Computed values

* CaAgF3 (Pnma), (010) surface, ending in F over Ca and, on the other side, ending in AgF over F: r2SCAN meta-GGA averaged surface energy E_surf 0.51 J/m^2, height of occupied surface states above the valence-band maximum (VBM) 0.30 eV, isotropic part of the mean tensile surface stress 0.1 N/m
* cubic Pa3Sb4(211) surface (I-43d), outermost layer a half-occupied layer of Sb, subsurface Sb and Pa: r²SCAN+rVV10 averaged surface energy E_surf 1.21 J/m^2, isotropic part of the mean tensile surface stress 1.0 N/m
* hexagonal MoNiP(11-21) surface (P-62m), outermost layer NiP, subsurface Mo and, on the other side, outermost layer 2 P, subsurface 2 Mo: r2SCAN meta-GGA averaged surface energy E_surf 1.86 J/m^2, isotropic part of the mean tensile surface stress 2.7 N/m
* hexagonal YMgCu2(0001) surface (P63/mmc), outermost layer Y, subsurface Cu and, on the other side, outermost layer Cu, subsurface Mg: r2SCAN meta-GGA averaged surface energy E_surf 1.23 J/m^2, isotropic part of the mean tensile surface stress 1.4 N/m
* tetragonal CaY4Ag5(100) surface (P4/mmm), outermost layer CaY4, subsurface 5 Ag and, on the other side, outermost layer 5 Ag, subsurface CaY4: r2SCAN meta-GGA averaged surface energy E_surf 1.18 J/m^2, isotropic part of the mean tensile surface stress 0.7 N/m
* Zr2Ta3Ir (P63/mmc), (0001) surface, ending in half a plane of Zr over Ir and, on the other side, ending in half a plane of Zr over 3 Ta: r2SCAN meta-GGA averaged surface energy E_surf 2.79 J/m^2, isotropic part of the mean tensile surface stress 2.1 N/m
* orthorhombic KCuAlF6(001) surface (Pnma), outermost layer 2 F, subsurface F and, on the other side, outermost layer K, subsurface 3 F: r2SCAN meta-GGA averaged surface energy E_surf 0.69 J/m^2, unoccupied surface-state depth (E_c − E_ss) 0.25 eV, isotropic part of the mean tensile surface stress -0.2 N/m
* tetragonal La3Ni2As2N3(101) surface (I4/mmm), outermost layer N, subsurface La and N and, on the other side, outermost layer As, subsurface Ni: r2SCAN meta-GGA averaged surface energy E_surf 1.24 J/m^2, isotropic part of the mean tensile surface stress 0.0 N/m